Simulation summary

r2SCAN on HSE06 geometries run on monoclinic ZrO2, substitutional Li impurity at the Zr site, charge -2, spin 1/2, about C1 symmetry, nucleus: O with 3 Zr at 2.03 to 2.18 Å, 2.85 Å from the atom with the most spin (remark: this charge is never the stable one; in a test radical the isotropic part was over 25% off the all-electron value) finished: isotropic ¹⁷O hyperfine coupling a = -7.80 MHz, axial ¹⁷O hyperfine coupling b (A∥ = a + 2b) = -7.13 MHz
PBEsol on rescaled r2SCAN geometries run on WC (P-6m2), free-standing 1.28 nm thick (0001) film, 9 atomic layers, both faces W-terminated, with 6.8 N atoms/nm² adsorbed in an ordered layer on the top face, 300 K, current along [1-100] (remark: not checked against measurements) finished: ballistic conductance per width = 8.18 G₀/nm, ballistic conductance per cross-sectional area = 0.498 ×10¹⁵ S/m², ratio to the bulk's ballistic conductance per area = 1.64, ratio to the bulk's conductivity (at the same constant relaxation time) = 1.36, ratio to the clean film's ballistic conductance (along the same crystal direction) = 1.17
LAK on r2SCAN geometries run on hexagonal ZnO (P63mc) in which Br substitutes for 1.39% of the O (dopant concentration 5.9×10²⁰ cm⁻³), periodically repeated neutral dopants, lattice constants fixed at the undoped r2SCAN values, no SOC (remark: not checked against measurements) finished: band velocity relative to the undoped band's (corrected for the array's band folding, at the Fermi surface) = 1, spectral weight kept by the unfolded band (at the Fermi surface) = 98 %, share of the band on Br (at the Fermi surface) = 0.6 %, share of the band on the replaced atom before doping (at the Fermi surface) = 0.7 %
HSE06 ΔSCF run on a-HfO2/a-InGaZnO4 stack, O atom (bonded to 1 H at 0.97 Å, 1 Ga at 1.94 Å, 1 Zn at 2.06 Å and 1 In at 2.29 Å; bonded to the added H; 5.5 Å into the amorphous InGaZnO4 from the interface) at an O vacancy with added 2 H (charge +2; 5.1 Å into the amorphous InGaZnO4 from the interface) in a stack (remark: atoms' shifts narrowly missed their lab check; one small model of the interface; includes a wider rearrangement of the stack; the passivant doesn't stay bonded at the defect) finished: core-level O 1s binding-energy shift (relative to the same atom without the defect) = 2.63 eV
harmonic transition-state theory on r2SCAN+rVV10//rev-vdW-DF2 run on W(110) surface reaction step Zn(C2H5)2(s) + WO2Cl2(s) → Zn(C2H5)2Cl(s) + WO2Cl(s), with (s) denoting an adsorbed surface species (remark: the same calculation in rev-vdW-DF2 missed its lab check on barriers; a pose with a barely broken bond is lower; the path's real top is probably higher; only an estimate, as no saddle converged) finished: log10 of the forward rate constant in s⁻¹ (200 °C, per site at unit coverages) = -5.4, log10 of the forward rate constant in s⁻¹ (300 °C, per site at unit coverages) = -2.2, log10 of the forward rate constant in s⁻¹ (400 °C, per site at unit coverages) = 0.1
RPBE on PBEsol geometries run on Pt (Fm-3m), interstitial He at the 1/2⟨110⟩ 60° dislocation, Burgers vector 1/2⟨110⟩, line along ⟨110⟩, glide plane (111), one defect per 8.3 Å of line (remark: the same calculation in r2SCAN missed its lab check in other metals) finished: binding energy to the dislocation (positive if they attract) = 2.33 eV
ωB97M-V/SMD//B3LYP-D4 run on the aqueous cleavage of the Si-N bond of Si(CH3)(NH2)2-NHSiH3 (a cluster model of SiCN) by HF with HCl, 3 further explicit waters, etchant at 1 mol/L, its parts already together, an alternative to the lowest path found, associative path (remark: this method missed its lab check; ωB97M-V's Si-N barriers are far below those from measured etch rates) finished: Gibbs energy barrier at 25 °C (largest rise from the reactants or any minimum reached first) = 42.5 kJ/mol
PBEsol on HSE06 geometries run on m-HfO2, pair made of a substitutional Lu impurity at the Hf site and an O vacancy, charge 0, spin 1/2, on the O site with 3 Hf at a mean 2.08 Å, about C1 symmetry, nucleus: Hf with 6 O at 2.03 to 2.22 Å, with the most spin finished: net spin on the atom (in its Voronoi cell) = 0.275 electrons
RPBE//rev-vdW-DF2 run on reaction Zr(CH3)2(Cp)* → Zr(CH3)(Cp)* + CH3* on Si-terminated ZrSi2(021) (axes c < a < b) (remark: this method puts whole depositions too far uphill) finished: reaction energy (each species adsorbed separately) = -1.02 eV
r2SCAN+rVV10 run on (110) surface of germanium with one H atop every top-layer Ge atom, etch step Br2(g) → Br (held as an anion, near the surface but with no covalent bond to it) + Br (on the site's own Ge and its neighbour Ge), with the surface's Ge-Ge (the named bond) parted (the first reaction of Br2 near the Ge-Ge chain bond of (*Ge)(*GeH)2GeBr), 1.36 nm^2 surface supercell finished: zero-point correction to the activation barrier (from the adsorbed state) = 0.00 eV, zero-point correction to the transition-state energy (relative to the separated reactants) = 0.02 eV, zero-point correction to the adsorption energy before reaction = 0.01 eV, zero-point correction to the reaction energy (from the separated reactants to the product) = 0.02 eV
RPBE run on W solute atom in the Σ7 (321)/[-111] symmetric tilt GB in face-centred cubic Ir, 0.83 nm² per solute atom (remark: the same calculation in r2SCAN missed its lab check) finished: segregation energy from a substitutional site in bulk Ir (negative if bound) (most stable site) = -0.01 eV
harmonic transition-state theory on RPBE//rev-vdW-DF2 run on decomposition of AlF3* to AlF2* + F* over aluminum-terminated Al3Ta(110) with preadsorbed carbon (8.6 atoms/nm²), cell cross-section 1.4 nm^2 (remark: the surface itself rearranges; the layer rearranges into a lower form than its reference; the layer has a lower arrangement that the search missed; counts from the reactant's rearranged layer; the top may be too high, as its layer is in a higher form than the reactant's; may include a further rebuilding of the surface) finished: log10 of the forward rate constant in s⁻¹ (200 °C) = 6.9, log10 of the forward rate constant in s⁻¹ (300 °C) = 8.1, log10 of the forward rate constant in s⁻¹ (400 °C) = 8.9
HSE run on an As vacancy near the interface of pseudomorphic In0.5Ga0.5As on InP(001), 9.6 Å into the In0.5Ga0.5As from interface 2, at a site bonded to 2 Ga + 2 In (remark: one site in one model; one charge is only metastable; this method missed its lab check; includes rebonding) finished: vertical level above valence band of In0.5Ga0.5As (charge +2 to +1) = 0.13 eV, relaxation energy after the vertical transition (charge +2 to +1) = 0.69 eV, mass-weighted displacement ΔQ between the charge states (+2/+1) = 8.1 amu^½ Å
RPBE-D3//r2SCAN+rVV10 run on atomic N adsorbed on bare rutile GeO2(110), coverage 0.93 per nm² (remark: not checked against measurements; depends on the slab's thickness) finished: adsorption energy (negative if bound) = -1.28 eV, adsorption energy (against half a free N2 molecule) = 3.78 eV
HSE06 on r2SCAN geometries run on amorphous InGaO_x (In/Ga = 1/5), O atom (bonded to 3 Ga; 3.82 Å from the defect) at interstitial H (charge +1; as a hydroxyl; nearest metals Ga at 2.3 Å, Ga at 2.5 Å, Ga at 2.7 Å, In at 2.9 Å and In at 3.1 Å) (remark: such values missed their lab check; a learned potential made the glass) finished: quadrupole coupling C_Q of ¹⁷O = 5.18 MHz
HSE06 ΔSCF on r2SCAN+rVV10 geometries run on clean 4H-SiC(11-20) surface, surface Si atom (bonded to 3 C, and to N of the adsorbate; level with the adsorbate-free surface's top heavy atom) beside intact adsorbed SiMe3(NMe2), surface concentration Γ = 0.93 nm⁻² (remark: its lab check passed, but had no case like this; at best metastable, as a reacted form is lower) finished: core-level Si 2p3/2 binding energy (from the vacuum level of the adsorbate-free surface, calibrated to one measured line) = 105.83 eV, core-level Si 2p3/2 binding-energy shift (relative to the substrate's own line) = 0.27 eV
optB88-vdW//rev-vdW-DF2 run on surface step TaBr5* + H* → TaBr4* + HBr* on the Si-terminated TaSi2(10-12) surface carrying 13.8 preadsorbed H per nm², cell cross-section 1.53 nm^2 (remark: the same calculation in rev-vdW-DF2 missed its lab check on clean surfaces' barriers; it may split as it lands; the surface itself rearranges; the barrier may be too high, as the path starts above the reactants' lowest state; the layer rearranges into a higher form than its reference, and a lower one may exist) finished: activation barrier from the separately adsorbed reactants = 1.55 eV
HSE06 on r2SCAN geometries run on amorphous InGaO_x (In/Ga = 3/1), In atom (bonded to 4 O; to 5 O without the defect; 2.99 Å from the defect) at interstitial H (charge -1; as a hydroxyl; nearest metals In at 2.5 Å, In at 2.6 Å, In at 2.8 Å, In at 3.0 Å and In at 3.3 Å) (remark: such values missed their lab check, which had only other elements; a learned potential made the glass; it may ionize in a larger cell; metals trap two of the electrons, and in HSE06 such forms are almost never as stable as charge +1) finished: quadrupole coupling C_Q of ¹¹⁵In = -128 MHz
binary-encounter-Bethe (BEB) theory on G0W0 levels//ωB97X-D3(BJ) run on gaseous PhCHO, name: benzaldehyde (remark: this method missed its lab check) finished: peak total electron-impact ionization cross section = 17.0 Å²
HSE06 ΔSCF on r2SCAN+rVV10 geometries run on AlN(10-10) with one NH2 on each surface Al atom and one H on each surface N atom, N atom (in C9H17N2Zr; bonded to 2 C and Zr; accepting an H bond from N; one of 2 alike) of the adsorbed product of the step N-H* + ZrCp(NMe2)3 → N-Zr(C5H5)(NMe2)2* + HNMe2, surface concentration Γ = 1.08 nm⁻² (remark: not checked against measurements; the product may have lower forms) finished: core-level N 1s binding-energy shift (relative to N bonded to 2 C and Zr in gaseous ZrCp(NMe2)3, a mean over 3 such atoms) = -1.51 eV
DD-RSH-CAM run on rhombohedral YOF (No. 166), substitutional vanadium impurity at the Y site (remark: the carriers may be the host's own; a charge may not be stable; this method missed its lab check) finished: lowest stable charge = -4 e
TASK on r2SCAN+rVV10 geometries run on tungsten-doped 2H-MoSe2 (P63/mmc) at a doping level of 6.7×10²⁰ atoms/cm³ (4.17% Mo-site substitution), non-SOC calculation, bulk layered phase, ordered array of charge-neutral dopants, undoped lattice constants from r2SCAN+rVV10 (remark: not checked against measurements) finished: energy of the conduction valley at 0.25 of the way from K to H relative to the band edge (undoped host) = 0.032 eV, change on doping in the energy of the conduction valley at 0.25 of the way from K to H relative to the band edge = 0.004 eV, depth of the valence valley at K below the valence band edge (undoped host) = 0.330 eV, change on doping in the depth of the valence valley at K below the valence band edge = -0.004 eV
r²SCAN run on Ag solute at the CSL-matched Mo(110)‖Ti(0001) interface, one solute per 1.05 nm² of interface, lattice-matched at 15:14 surface cells with a 0.4° twist, mismatch strain of 1.4% and -0.6% taken up by Ti (remark: this method missed its lab check; an idealized interface, with no sites tried inside the Ti; the partner has distorted; a lower, rearranged form isn't counted; the host has moments that may be an artifact) finished: Rice-Wang change in the work of separation per solute atom (negative if embrittling) (solute on the Mo fracture surface) = -0.94 eV, change in the work of separation per area (solute on the Mo fracture surface) = -0.14 J/m²
RPBE-D3//r2SCAN+rVV10 run on adsorbed XeF2 on a bare β-Ga2O3 (010) surface, coverage 0.73 per nm², reacted: split into Xe (unbound) and 2 × F (on Ga), 2 Xe-F bonds opened (remark: not checked against measurements; the surface is metastable, as it has a lower form; other products may be lower) finished: reactive adsorption energy from the gas (negative if exothermic) = -3.99 eV
r²SCAN run on Rh (No. 225), substitutional K atom (remark: not checked against measurements) finished: solution energy (against bulk K) = 4.35 eV
ωB97M-V/SMD//B3LYP-D4 run on the aqueous cleavage of the Ge-Si bond of Ge(SiH3)(OH)2-SiH3 (a cluster model of SiGe) by two HF, 3 further explicit waters, etchant at 1 mol/L, its parts already together, direct path with no adduct (remark: this method missed its lab check) finished: Gibbs energy of the reactant complex relative to the separated reactants (25 °C) = 17.6 kJ/mol
HSE06 on r2SCAN geometries run on low-density amorphous InGaZnO4 (5.24 g/cm³), In atom (bonded to 5 O; 3.94 Å from the defect) at an O vacancy with one H 2.4 Å away (charge -1; as H on metal; the missing O was bonded to 1 Ga and 2 Zn; the metals nearest to the vacant site are Zn at 1.5 Å, Ga at 1.6 Å, Zn at 1.6 Å, Zn at 3.5 Å and Ga at 3.6 Å) (remark: such values missed their lab check, which had only other elements; a learned potential made the glass; metals trap two of the electrons, and in HSE06 such forms are almost never as stable as charge +1) finished: quadrupole coupling C_Q of ¹¹⁵In = -220 MHz
ωB97X-D3(BJ) run on gas-phase silylation reaction NbBr5 + SiHCl3 → Nb(SiCl3)Br4 + HBr (remark: an atom bridges the metal and another atom in the product) finished: reaction entropy at 298 K and 1 bar = -18.9 J/(mol K), zero-point contribution to the reaction enthalpy = -6.5 kJ/mol
HSE run on Si3N4/Al0.25Ga0.75N system (polar Al0.25Ga0.75N orientations), Al atom (bonded to 3 N at 1.83 to 1.85 Å; 2.1 Å from the defect's centre; 5.8 Å into the Al0.25Ga0.75N from the interface at the metal face (0001) of Al0.25Ga0.75N) at an N vacancy (charge +2; spin moment 1 μB; 5.8 Å into the Al0.25Ga0.75N from the interface at the N face (000-1) of Al0.25Ga0.75N) in a stack (remark: one small model of the interface) finished: intrinsic-atomic-orbital (IAO) charge of Al (ground state) = 1.02 e
r²SCAN run on beta-Si3N4 (No. 176), pair made of a substitutional C impurity at the N site and a N vacancy, first N site 3-coordinate by Si, mean 1.74 Å, second N site 3-coordinate by Si, mean 1.74 Å, spin-only moments 1 μB (charge -1) and 0 μB (charge -2), charge -1 in a higher-lying local minimum (remark: the pair isn't bound at some charges; this method missed its lab check) finished: transition level above valence band (-1/-2) = 2.99 eV, transition level below conduction band (-1/-2) = 2.00 eV
ωB97X-D3(BJ) run on the gas-phase oxidative addition Ir(Me-amd)(CO)2 + H2O → IrH(Me-amd)(OH)(CO)2, Me-amd: N,N'-dimethylacetamidinate finished: activation entropy at 298 K and 1 bar (from separated reactants, singlet path) = -151.8 J/(mol K), zero-point contribution to the activation enthalpy (from separated reactants, singlet path) = -1.9 kJ/mol
r²SCAN run on alpha-AlF3 (No. 167), Ar interstitial (remark: this charge state isn't settled) finished: distance from the Ar atom to its nearest neighbour, F (charge +2) = 2.25 Å